Formula	Symmetry	Method	Remark	ΔHf [eV per atom]
V3NbSe8	C2/m, no. 12	LDA	doubtful: it includes the strain energy of another functional's geometry	-0.65
TaFeP2Cl2	P-6m2, no. 187	PBE+D3(BJ)	-	-0.43
HfZrSe4	I41/a	PBEsol	-	-1.08
In4GaNSb4	Cm	rSCAN	doubtful: it includes the strain energy of another functional's geometry	-0.09